First-principles data

## hexagonal Al₅C₃N(0001)/B3 AlSb(111)A interface, lattice match 2
r²SCAN+rVV10 results
work of separation (WoS): 0.797 J/m^2
minimum distance across the interface d_min: 2.18 Å
interfacial dipole: -1.19 eV

## orthorhombic Cs₂Se₃(110)/rhombohedral NaYS₂(0001) interface, lattice match 3
r²SCAN+rVV10 results
work of separation (WoS): 0.467 J/m^2
minimum distance across the interface d_min: 2.82 Å
interfacial dipole: 0.924 eV

## Fm-3m Cu(100) on Pm-3m K3OI(100), fit 2
r²SCAN+rVV10 results
remark: this method failed a lab check: work of separation
work of separation (WoS): 1.05 J/m^2

## rhombohedral RbHoS₂(101̄4)/cubic Ge(110) interface
r²SCAN+rVV10 results
work of separation (WoS): 0.617 J/m^2
minimum distance across the interface d_min: 2.43 Å
interfacial dipole: -1.80 eV

## P63/mmc PtSn(10-11) on Im-3m Mo(110)
r²SCAN+rVV10 results
work of separation (WoS): 3.44 J/m^2
minimum distance across the interface d_min: 2.54 Å
work function of PtSn minus that of Mo: -0.0461 eV

## cubic ThO₂(111)/tetragonal Ba₂ZnN₂(001) interface, lattice match 2
r²SCAN+rVV10 results
work of separation (WoS): 0.551 J/m^2
minimum distance across the interface d_min: 2.76 Å
interfacial dipole: -0.109 eV

## rhombohedral GeTe(112̄0)/rhombohedral AlF₃(112̄0) interface
r²SCAN+rVV10 results
work of separation (WoS): 0.313 J/m^2
minimum distance across the interface d_min: 2.59 Å
interfacial dipole: -1.52 eV

## cubic Laves phase NdMg₂(100)/cubic Pd₃Sn(100) interface
r²SCAN+rVV10 results
work of separation (WoS): 3.40 J/m^2
minimum distance across the interface d_min: 2.63 Å
work function of NdMg₂ minus that of Pd₃Sn: -1.89 eV

## face-centered cubic Au(111)/trigonal Pr₂O₂S(0001) interface
r²SCAN+rVV10 results
remark: this method failed a lab check: work of separation
work of separation (WoS): 0.865 J/m^2

## trigonal AgScSe₂(101̄0)/rhombohedral Bi₂Te₃(0001) interface
r²SCAN+rVV10 results
work of separation (WoS): 0.298 J/m^2
minimum distance across the interface d_min: 3.02 Å
interfacial dipole: 0.532 eV

## TiSi₂(021) (Cmcm)/orthorhombic perovskite YScO₃(100) interface
r²SCAN+rVV10 results
remark: this method failed a lab check: work of separation
work of separation (WoS): 1.38 J/m^2

## fcc Cu(111)/hexagonal LaSeF(0001) interface
r²SCAN+rVV10 results
remark: this method failed a lab check: work of separation
work of separation (WoS): 1.05 J/m^2

## 1T-PtTe₂(0001)/cubic Y₂O₃(110) interface
r²SCAN+rVV10 results
remark: this method failed a lab check: work of separation
work of separation (WoS): 0.456 J/m^2

## rhombohedral Fe₂O₃(0001)/corundum-type Mg₄Nb₂O₉(0001) interface
r²SCAN+rVV10 results
work of separation (WoS): 2.65 J/m^2
minimum distance across the interface d_min: 2.11 Å
interfacial dipole: 1.59 eV

## rhombohedral RbYS₂(0001)/orthorhombic Ag₂BaSnSe₄(010) interface
r²SCAN+rVV10 results
work of separation (WoS): 0.212 J/m^2
minimum distance across the interface d_min: 3.52 Å
interfacial dipole: -2.03 eV

## orthorhombic HfSi₂(010)/orthorhombic NiSi(001) interface, lattice match 2
r²SCAN+rVV10 results
work of separation (WoS): 3.34 J/m^2
minimum distance across the interface d_min: 2.24 Å
work function of HfSi₂ minus that of NiSi: -1.13 eV

## cubic ZnSe(110)/orthorhombic Bi₂MoO₆(100) interface
r²SCAN+rVV10 results
work of separation (WoS): 0.689 J/m^2
minimum distance across the interface d_min: 1.99 Å
interfacial dipole: 0.763 eV

## La₂O₃(0001) with a Rh(001) overlayer
r²SCAN+rVV10 results
remark: this method failed a lab check: a work of adhesion's change between two substrates
interfacial cleavage energy: 1.63 J/m^2
effective work of adhesion min(W_sep, 2γ_metal): 1.63 J/m^2
Young–Dupré contact angle: 118 deg

## Ta₂O₅(100) with a Pb(001) overlayer
r²SCAN+rVV10 results
remark: this method failed a lab check: a work of adhesion's change between two substrates
interfacial cleavage energy: 0.410 J/m^2
effective work of adhesion min(W_sep, 2γ_metal): 0.408 J/m^2
Young–Dupré contact angle: 97.2 deg

## body-centered cubic Nb(110)/hexagonal Al₅C₃N(0001) interface
r²SCAN+rVV10 results
remark: this method failed a lab check: work of separation
work of separation (WoS): 2.08 J/m^2

## α-Co₂Si(001)/orthorhombic BiVO₄(010) interface
r²SCAN+rVV10 results
remark: this method failed a lab check: work of separation
work of separation (WoS): 1.37 J/m^2

## P4/mcc NbTe4(110) on Pnma Ca3SiO(100)
r²SCAN+rVV10 results
remark: this method failed a lab check: work of separation
work of separation (WoS): 1.53 J/m^2

## cubic Rb₂Te(111)/hexagonal WSe₂(0001) interface, lattice match 2
r²SCAN+rVV10 results
work of separation (WoS): 0.220 J/m^2
minimum distance across the interface d_min: 3.40 Å
interfacial dipole: -0.891 eV

## orthorhombic Sb₂S₃(101)/inverse perovskite K₃AuO(110) interface
r²SCAN+rVV10 results
work of separation (WoS): 0.330 J/m^2
minimum distance across the interface d_min: 3.13 Å
interfacial dipole: 2.75 eV

## Cmcm TiSi2(001) on Fm-3m TiC(100), fit 2
r²SCAN+rVV10 results
work of separation (WoS): 2.27 J/m^2
minimum distance across the interface d_min: 1.87 Å
work function of TiSi₂ minus that of TiC: -0.0511 eV

## cubic Cs₂GeF₆(110)/trigonal Te(101̄0) interface
r²SCAN+rVV10 results
work of separation (WoS): 0.198 J/m^2
minimum distance across the interface d_min: 3.16 Å
interfacial dipole: -0.143 eV

## tetragonal MgSiAs₂(101)/cubic BaSnO₃(100) interface, lattice match 3
r²SCAN+rVV10 results
work of separation (WoS): 1.53 J/m^2
minimum distance across the interface d_min: 2.08 Å
interfacial dipole: 0.787 eV

## Cu(111) on Ga-ended Ti2GaC(0001) (211 MAX structure)
r²SCAN+rVV10 results
interfacial cleavage energy: 3.13 J/m^2
effective work of adhesion min(W_sep, 2γ_metal): 3.13 J/m^2
Young–Dupré contact angle: 46.6 deg
interfacial distance: 2.05 Å

## Fd-3m YNi2(100) on I4/mmm Gd2BiO2(001)
r²SCAN+rVV10 results
work of separation (WoS): 2.33 J/m^2
minimum distance across the interface d_min: 2.43 Å
work function of YNi₂ minus that of Gd₂BiO₂: -0.747 eV

## P6/mmm NdGa2(0001) on P63mc CdSe(10-10)
r²SCAN+rVV10 results
remark: this method failed a lab check: work of separation
work of separation (WoS): 1.93 J/m^2

## R-3 BaSnF6(11-20) on R-3c Al2O3(0001)
r²SCAN+rVV10 results
work of separation (WoS): 0.833 J/m^2
minimum distance across the interface d_min: 1.80 Å
interfacial dipole: 1.21 eV

## C2/c SrSiO3(100) on I-42m Cu2ZnGeS4(110), fit 2
r²SCAN+rVV10 results
work of separation (WoS): 0.754 J/m^2
minimum distance across the interface d_min: 1.91 Å
interfacial dipole: -1.53 eV